Simulation summary

When CoSiTa in Pnma is calculated with DFT-r2SCAN, the square root of the Fermi-surface average of v_F² is 2.23 10⁵ m/s, the a-axis plasma energy ħω_p is 1.18 eV, the plasma energy along the b direction is 1.75 eV and the c-axis plasma energy ħω_p is 1.45 eV.

When aluminum vanadate in P3₁21 is calculated with r²SCAN+U, the net magnetization is 0.00 Bohr magnetons per atom.

We ran DFT-HSE06 on BiLaO₄ in C2/c and found that its calculated electronic band gap is 2.22 eV.

When B₃Sc₂W in Cmcm is calculated with DFT-r2SCAN, the mean atomic volume is 11.9 Å3/atom.

We ran DFT-r2SCAN on the (100) surface of CdSiN2 in Pna21 and found that its valence band maximum below the vacuum level is 5.21 eV.

We ran DFT-r2SCAN on the C₂HfTa₂ (1 0 0) surface in Fddd and found that its workfunction is 3.78 eV.

We ran r²SCAN+rVV10 on ordered Mg₀.₅Hg₀.₅Te in R-3m and found that its calculated density is 5.67 g/cm^3, its formation energy ΔEcp relative to the most competing phases is 137 meV per atom and its energy of cohesion is 2.35 eV/atom.

We ran r²SCAN, without spin-orbit coupling, over all directions on Rb2K2Bi2Si2O7(CO3)2 in C2 and found that its conduction-band effective mass is 0.99 m0.

When Sn(PO₄)F·H₂O in P2₁/c is calculated with DFT-r2SCAN, the mean atomic volume is 11.8 Å3/atom.

When the (10-14) surface of TmYBi2 in R-3m (slab: large) is calculated with BEEF-vdW, on RPBE's structures, the energy of adsorption Ead of hydrogen at the BEEF-vdW level is 0.83 eV, the ΔE_CO* (BEEF-vdW) is -0.68 eV and the BEEF-vdW adsorption energy of H relative to that of CO is 1.51 eV.

When InSbSe₃ in Pnma is calculated with HSE06+D3, the E_f is -0.47 eV/atom.

We ran DFT-r2SCAN on CN₂Zr₃ in I4/mmm and found that its E_f is -1.67 eV/atom.

We ran DFT-r2SCAN on TiTa2W3Re4 in R-3m and found that its E_f is -0.32 eV/atom.

We ran DFT-r2SCAN on the Mg₂N₆NaTaZr₂ (1 2 0) surface in Fddd and found that its surface energy σ is 1.29 J/m^2.

When Cs₃S₃Ti in C2/m is calculated with DFT-r2SCAN, the net magnetization is 0.00 Bohr magnetons per atom.

We ran DFT-r2SCAN on Ca2AlSbO6 in R-3 and found that its net magnetization is 0.00 Bohr magnetons per atom.

When In₃Pd₃RhZn in P4/nmm is calculated with DFT-r2SCAN, the bulk modulus K is 146 GPa.

When the Li₂Mo₂O₁₀U (1 0 -1) surface in P-1 is calculated with DFT-r2SCAN, the surface energy σ is 0.30 J/m^2.

When KSb₈Ti₆ in P6/mmm is calculated with DFT-r2SCAN, the mean atomic volume is 25.9 Å3/atom.

We ran DFT-r2SCAN on Na15AuMo8O32 in C2/m and found that its calculated density is 4.00 g/cm^3, its formation energy ΔEcp relative to the most competing phases is 26 meV per atom and its energy of cohesion is 4.93 eV/atom.

When As₃Ca₃Sr₂ in P6₃/mcm is calculated with r²SCAN+rVV10 (remark: the magnetic order is undecided), the net magnetization is 0.12 Bohr magnetons per atom.

We ran r²SCAN+rVV10 on O₅Pb₂Te in C2/c and found that its modulus of rigidity is 30 GPa and its modulus of elasticity in tension is 79 GPa.

When titanium monoboride in Pnma is calculated with DFT-r2SCAN, the modulus of rigidity is 202 GPa and the modulus of elasticity in tension is 462 GPa. When it is measured, the Young's modulus is 371 GPa.

When Cu₂Li₂SeSiTe₃ in Pmn2₁ is calculated with DFT-r2SCAN, the modulus of rigidity is 22 GPa and the modulus of elasticity in tension is 57 GPa.

When neutral Va_{Ca} in As₂CaZn₂ in P-3m1 is calculated with r²SCAN+rVV10, the net magnetic moment of the vacancy supercell relative to the pristine supercell is 0.00 μB.

We ran DFT-r2SCAN on the (101) surface of Ta5B6 in Cmmm and found that its surface energy σ is 3.09 J/m^2.

We ran DD-r²SCANH with spin-orbit coupling on Pb8Ti15TcO39N in Cm and found that its calculated electronic band gap is 3.12 eV.

We ran DFT-r2SCAN on neutral Va_{Al} in 211 MAX phase AlCTi₂ (Al-rich regime) and found that its defect formation enthalpy ΔHf is 3.04 eV.

We ran DFT-r2SCAN on GaAlB2O5 in P1 (no spin) and found that its calculated minimum direct band gap is 4.71 eV.

We ran DFT-r2SCAN on BaPt2Au3 in P6/mmm and found that its E_f is -0.49 eV/atom.

We ran DFT-r2SCAN on Ag₃₂Cu₁₅Ga₂O₆₄P₁₅ in P1 and found that its net magnetization is 0.00 Bohr magnetons per atom.

We ran r²SCAN+rVV10 on actinium oxide in P2₁/m and found that its calculated density is 9.44 g/cm^3, its formation energy ΔEcp relative to the most competing phases is 98 meV per atom and its energy of cohesion is 6.78 eV/atom. When Ac2O3 (hexagonal, P-3m1) is measured, the density is 9.19 g/cm³ (293 K).